When an O atom (neighbours Ga at 1.82 Å (which has 4 O), In at 2.10 Å (4 O), In at 2.14 Å (5 O); 2.39 Å from the defect) at an O vacancy (charge 0; the missing O was bonded to 2 In and 1 Ga; nearest metals Ga at 1.6 Å, In at 1.8 Å, In at 2.5 Å, In at 3.3 Å and In at 3.5 Å) in amorphous In-Ga-Zn oxide (In:Ga:Zn = 4:1:1) is calculated with r2SCAN with a full core hole (remark: such values missed their lab check; a learned potential made the glass), the O K-edge XAS onset shift vs. the same atom in the defect-free structure is -0.30 eV and the shift of the intensity-weighted mean energy of the O K-edge absorption vs. the same atom with the defect absent is -0.25 eV.
We ran r2SCAN with a full core hole on an O atom (neighbours Ga at 1.82 Å (which has 4 O), Ga at 1.93 Å (5 O), In at 2.19 Å (5 O), Zn at 2.31 Å (5 O); 2.58 Å from the defect) at an O vacancy (charge +2; the missing O was bonded to 2 In, 1 Ga and 1 Zn; nearest metals In at 2.3 Å, Zn at 2.3 Å, In at 2.9 Å, Ga at 2.9 Å and Ga at 3.4 Å) in amorphous In-Ga-Zn oxide (In:Ga:Zn = 2:3:1) (remark: such values missed their lab check; a learned potential made the glass) and found that its O K-edge XAS onset shift vs. the same atom in the defect-free structure is -0.01 eV and its shift of the intensity-weighted mean energy of the O K-edge absorption vs. the same atom with the defect absent is 0.12 eV.
When an O atom (neighbours Ga at 1.92 Å (which has 5 O), Zn at 1.97 Å (3 O), In at 2.30 Å (5 O), In at 2.37 Å (6 O); 3.67 Å from the defect) at an O vacancy (charge +2; the missing O was bonded to 1 In, 1 Ga and 1 Zn; nearest metals Zn at 2.3 Å, Zn at 2.8 Å, Ga at 3.0 Å, Ga at 3.0 Å and In at 3.2 Å) in amorphous InGaZnO4 generated with a cooling rate of 3 K/ps is calculated with r2SCAN with a full core hole (remark: such values missed their lab check; a learned potential made the glass), the O K-edge XAS onset shift vs. the same atom in the defect-free structure is 0.21 eV and the shift of the intensity-weighted mean energy of the O K-edge absorption vs. the same atom with the defect absent is -0.13 eV.
We ran r2SCAN with a full core hole on an O atom (of a hydroxyl; neighbours Ga at 1.93 Å (which has 4 O), Ga at 1.98 Å (4 O); H at 0.975 Å; 0.98 Å from the defect) at interstitial H (charge +1; as a hydroxyl; nearest metals Ga at 2.4 Å, Ga at 2.5 Å, Zn at 2.8 Å, In at 3.4 Å and Zn at 3.5 Å) in amorphous In-Ga-Zn oxide (In:Ga:Zn = 1:3:6) (remark: such values missed their lab check; a learned potential made the glass) and found that its O K-edge XAS onset shift vs. the same atom in the defect-free structure is 2.34 eV and its shift of the intensity-weighted mean energy of the O K-edge absorption vs. the same atom with the defect absent is 1.16 eV.
When an O atom (neighbours In at 2.11 Å (which has 5 O), In at 2.14 Å (5 O), In at 2.25 Å (5 O), In at 2.55 Å (5 O); 2.35 Å from the defect) at an O vacancy (charge +2; the missing O was bonded to 3 In; nearest metals In at 2.2 Å, In at 2.3 Å, In at 2.4 Å, Ga at 3.6 Å and Ga at 3.8 Å) in amorphous indium-gallium oxide (3:1 In:Ga) is calculated with LAK with a full core hole on r2SCAN geometries (remark: such values missed their lab check; a learned potential made the glass; includes a lasting rearrangement of the glass), the O K-edge XAS onset shift vs. the same atom in the defect-free structure is -0.01 eV and the shift of the intensity-weighted mean energy of the O K-edge absorption vs. the same atom with the defect absent is -0.14 eV.
We ran r2SCAN with half a core hole on an O atom (of a hydroxyl; neighbours Ga at 1.87 Å (which has 4 O), Ga at 1.98 Å (5 O); H at 0.983 Å; 0.98 Å from the defect) at interstitial H (charge +1; as a hydroxyl; nearest metals Ga at 2.4 Å, Ga at 2.5 Å, Ga at 2.8 Å, Ga at 3.0 Å and Ga at 3.1 Å) in Ga2O3 with an amorphous structure (remark: such values missed their lab check; a learned potential made the glass; includes a lasting rearrangement of the glass) and found that its O K-edge XAS onset shift vs. the same atom in the defect-free structure is 0.85 eV and its shift of the intensity-weighted mean energy of the O K-edge absorption vs. the same atom with the defect absent is 1.61 eV.
When an O atom (neighbours Ga at 1.86 Å (which has 4 O), Ga at 1.89 Å (4 O), Ga at 1.95 Å (3 O); 3.18 Å from the defect) at an O vacancy (charge 0; the missing O was bonded to 2 Ga and 1 Zn; nearest metals Zn at 1.6 Å, Ga at 1.7 Å, Ga at 2.4 Å, Ga at 3.1 Å and Ga at 3.2 Å) in amorphous gallium-zinc oxide (2:1 Ga:Zn) is calculated with LAK with a full core hole on r2SCAN geometries (remark: such values missed their lab check; a learned potential made the glass), the O K-edge XAS onset shift vs. the same atom in the defect-free structure is -0.61 eV and the shift of the intensity-weighted mean energy of the O K-edge absorption vs. the same atom with the defect absent is 0.15 eV.
When an O atom (neighbours Ga at 1.82 Å (which has 4 O), Ga at 1.93 Å (4 O), In at 2.08 Å (5 O); 2.7 Å from the defect) at an O vacancy (charge +2; the missing O was bonded to 2 In and 1 Ga; nearest metals In at 2.0 Å, In at 2.4 Å, Ga at 2.6 Å, Ga at 3.0 Å and Ga at 3.4 Å) in In-Ga-Zn oxide (amorphous, 3:2:1 metal atomic ratio) is calculated with r2SCAN with half a core hole (remark: such values missed their lab check; a learned potential made the glass), the O K-edge XAS onset shift vs. the same atom in the defect-free structure is -0.11 eV and the shift of the intensity-weighted mean energy of the O K-edge absorption vs. the same atom with the defect absent is -0.13 eV.
We ran r2SCAN with a full core hole on an O atom (of a hydroxyl; neighbours Zn at 1.97 Å (which has 4 O), Zn at 2.09 Å (4 O), Zn at 2.22 Å (5 O); H at 0.993 Å; 0.99 Å from the defect) at interstitial H (charge +1; as a hydroxyl; nearest metals Zn at 2.3 Å, Zn at 2.4 Å, Zn at 2.5 Å, Zn at 2.5 Å and Zn at 2.8 Å) in amorphous In-Zn oxide (In:Zn = 1:5) (remark: such values missed their lab check; a learned potential made the glass) and found that its O K-edge XAS onset shift vs. the same atom in the defect-free structure is 1.37 eV and its shift of the intensity-weighted mean energy of the O K-edge absorption vs. the same atom with the defect absent is 0.85 eV.
When an O atom (neighbours Ga at 1.86 Å (which has 4 O), Ga at 1.93 Å (5 O), In at 2.06 Å (5 O); 3.76 Å from the defect) at an O vacancy (charge 0; the missing O was bonded to 3 Ga; nearest metals Ga at 1.5 Å, Ga at 1.6 Å, Ga at 2.3 Å, In at 3.5 Å and Ga at 3.7 Å) in amorphous In-Ga oxide (In:Ga = 1:5) is calculated with r2SCAN with a full core hole (remark: such values missed their lab check; a learned potential made the glass), the O K-edge XAS onset shift vs. the same atom in the defect-free structure is -0.28 eV and the shift of the intensity-weighted mean energy of the O K-edge absorption vs. the same atom with the defect absent is 0.11 eV.
When an O atom (neighbours Ga at 1.92 Å (which has 4 O), Ga at 1.99 Å (4 O), In at 2.10 Å (5 O), Zn at 2.32 Å (4 O); 3.8 Å from the defect) at an O vacancy (charge +2; the missing O was bonded to 2 Ga and 1 Zn; nearest metals Zn at 1.9 Å, Ga at 2.2 Å, Zn at 2.5 Å, Zn at 2.6 Å and Ga at 2.9 Å) in amorphous In-Ga-Zn oxide (In:Ga:Zn = 1:1:2) is calculated with r2SCAN with half a core hole (remark: such values missed their lab check; a learned potential made the glass; includes a lasting rearrangement of the glass), the O K-edge XAS onset shift vs. the same atom in the defect-free structure is 0.38 eV and the shift of the intensity-weighted mean energy of the O K-edge absorption vs. the same atom with the defect absent is -0.73 eV.
When an O atom (neighbours Zn at 2.00 Å (which has 4 O), In at 2.12 Å (5 O), In at 2.17 Å (5 O), In at 2.42 Å (6 O); 2.68 Å from the defect) at an O vacancy (charge +2; the missing O was bonded to 2 In and 2 Zn; nearest metals Zn at 2.2 Å, Zn at 2.7 Å, In at 2.8 Å, In at 3.0 Å and Zn at 3.1 Å) in amorphous In-Zn oxide (In:Zn = 1:2) is calculated with r2SCAN with a full core hole (remark: such values missed their lab check; a learned potential made the glass), the O K-edge XAS onset shift vs. the same atom in the defect-free structure is 0.12 eV and the shift of the intensity-weighted mean energy of the O K-edge absorption vs. the same atom with the defect absent is 0.09 eV.